formula; symmetry; system; method; remark; result
Be4TeSe3; I-42m; -; DFT-HSE06; -; computed smallest direct band-gap energy Eg,dir 3.09 eV
cubic GaN with 30% cubic AlN, doped with 10^16 cm⁻³ Mg, grown at 960 °C with anion share 1; -; -; VASP (PBEsol with hybrid band edges); -; acceptor depth 0.222 eV
BP, doped with 10^19.6 cm⁻³ Be, grown at 1050 °C with anion share 0.5 and 10^−1 bar of hydrogen, annealed at 600 °C; -; -; HSE (25% exact exchange, 33% in cubic BN) defect energies in mass action; in holes, at the solubility limit; doping limit in cm⁻³ (log10) 18.34
Ho2RuPt; I4/mmm; -; DFT-r2SCAN; -; enthalpy of formation -0.89 eV atom⁻¹
rhombohedral ThLaN2; R-3m; (10-17) surface plane; DFT-r2SCAN; -; vacuum work function 2.21 eV
InGaTeO6; P312; -; r2SCAN+rVV10; -; computed electronic band gap 2.26 eV
orthorhombic Cu4USi2; Cmmm; -; DFT-r2SCAN; -; magnetic moment 0.00 μB per atom
YPt2Sn2; P-3m1; -; DFT-r2SCAN; -; magnetic moment 0.00 μB per atom
LuTaOs2; Fm-3m; -; DFT-r2SCAN; -; average volume per atom 16.9 Å³/atom
hexagonal TaSrAsS; P63mc; -; DFT-HSE06; -; computed smallest direct band-gap energy Eg,dir 0.72 eV
Pd4Bi; I4/m; -; DFT-r2SCAN; -; average volume per atom 16.7 Å³/atom
NaLi2Sb; Fm-3m; -; r2SCAN+rVV10; -; magnetic moment 0.00 μB per atom
tetragonal NdSeF; P4/nmm; -; DFT-HSE06; 4f levels left out; computed smallest direct band-gap energy Eg,dir 1.74 eV
ZnSnF6; Pn-3; -; DFT-HSE06; -; computed electronic band gap 6.29 eV
tetragonal Cs5TeCl4; I4/m; -; r2SCAN+rVV10; -; average volume per atom 36.6 Å³/atom
monoclinic CdI; C2/m; -; r2SCAN+D4; -; average volume per atom 36.3 Å³/atom